crystal	symmetry	case	theory	remark	formation energy E$_f$ [eV]
Tl3In2I5	C2/m	neutral I vacancy (next to 1 In and 5 Tl), 30-atom cell, from the pure elements	SOGGA	doubtful: it includes the strain energy of another functional's geometry	2.83
SnGe4SiN8	F-43m	neutral N vacancy (next to 3 Ge and 1 Sn), 28-atom cell, from the pure elements	DFT (PBEsol)	-	1.65
tetragonal Zr$_4$CuP	P4/mcc	neutral missing Cu atom (v$_{Cu}$), 24-atom cell, from the pure elements	r2SCAN meta-GGA	-	1.41
cubic U$_3$As$_4$	I$\bar{4}$3d	neutral missing U atom (v$_{U}$), 28-atom cell, As-rich	DFT (PBEsol)	-	1.24
NbMo3As6	Cm	neutral Nb-on-As antisite (site 6 of 6), 30-atom cell, from the pure elements	HSE06 hybrid DFT	doubtful: it includes the strain energy of another functional's geometry	2.16
orthorhombic K$_2$PdF$_3$Cl	Amm2	neutral missing Cl atom (v$_{Cl}$), 28-atom cell, from the pure elements	r2SCAN meta-GGA	-	2.43
monoclinic Ti$_5$O	C2/c	neutral N in an interstitial position (N$_{i}$), 36-atom cell, Ti-rich	MACE-MPA-0 (machine-learned potential)	-	-3.79
tetragonal NaCdSb	P4/nmm	neutral Cd-on-Sb antisite defect (Cd$_{Sb}$), 24-atom cell, from the pure elements	SCAN+rVV10	doubtful	1.26
monoclinic Ti$_8$PdSi$_2$Sb$_4$	C2	neutral Pd-on-Sb antisite defect (Pd$_{Sb}$), 30-atom cell, from the pure elements	HSE06 hybrid DFT	doubtful: it includes the strain energy of another functional's geometry	1.65
trigonal Sc$_3$Ru$_2$Pt	P$\bar{3}$m1	neutral missing Pt atom (v$_{Pt}$), 36-atom cell, from the pure elements	r2SCAN+SOC	-	3.77
tetragonal Rh$_2$PdSi$_2$	P4/mbm	neutral missing Pd atom (v$_{Pd}$), 30-atom cell, from the pure elements	HSE06 hybrid DFT	doubtful: it includes the strain energy of another functional's geometry	1.47
orthorhombic Ti$_2$WPd$_3$Ge$_3$	Amm2	neutral missing Pd atom (v$_{Pd}$) (site 1 of 2), 36-atom cell, from the pure elements	HSE06 hybrid DFT	doubtful: it includes the strain energy of another functional's geometry	1.57
orthorhombic In$_7$AlSb$_8$	Amm2	neutral missing Sb atom (v$_{Sb}$) (site 4 of 4), 32-atom cell, from the pure elements	HSE06 hybrid DFT	doubtful: it includes the strain energy of another functional's geometry	3.15
triclinic SnGe$_5$	P1	neutral missing Ge atom (v$_{Ge}$) (site 5 of 10), 36-atom cell, Ge-rich	DFT (PBEsol)	-	1.79
hexagonal Zr$_5$Si$_4$	P6$_3$/mcm	neutral missing Zr atom (v$_{Zr}$) (7-fold site), 36-atom cell, Si-rich	BEEF-vdW	doubtful: it includes the strain energy of another functional's geometry	2.42
monoclinic Na$_6$CdGe$_2$	C2/m	neutral missing Ge atom (v$_{Ge}$), 36-atom cell, from the pure elements	AM05	doubtful: it includes the strain energy of another functional's geometry	1.11
Sc2GaAlN4	I-4	neutral Al vacancy, 32-atom cell, from the pure elements	r2SCAN+D3(BJ)	doubtful: it includes the strain energy of another functional's geometry	10.18
trigonal Sn$_7$Ge$_9$	P3m1	neutral missing Ge atom (v$_{Ge}$) (site 9 of 9), 48-atom cell, Ge-rich	DFT (PBEsol)	doubtful	1.16
NiTa$_2$S$_6$	-	neutral missing S atom (v$_{S}$) (next to 1 Ni) in a sheet, 27-atom cell, from the pure elements	AM05	doubtful: it includes the strain energy of another functional's geometry	2.48
monoclinic CaBiO$_3$	C2/c	neutral missing Bi atom (v$_{Bi}$) (site 1 of 2), 40-atom cell, from the pure elements	DFT-LDA	doubtful: it includes the strain energy of another functional's geometry	5.82
tetragonal Sc$_6$InGa	P4/mmm	neutral missing Ga atom (v$_{Ga}$), 32-atom cell, from the pure elements	r2SCAN+SOC	-	3.87
orthorhombic Ga$_2$Al$_2$PAs$_3$	Pmm2	neutral missing Ga atom (v$_{Ga}$) (next to 2 As and 2 P), 32-atom cell, from the pure elements	r2SCAN meta-GGA	-	4.41
cubic RuCoAl	F$\bar{4}$3m	neutral Al-on-Ru antisite defect (Al$_{Ru}$), 24-atom cell, from the pure elements	HSE06 hybrid DFT	doubtful: it includes the strain energy of another functional's geometry	0.89
NaFeS2O8	C2/m	neutral S vacancy, 36-atom cell, from the pure elements	DFT (PBEsol)	not the ground state	7.67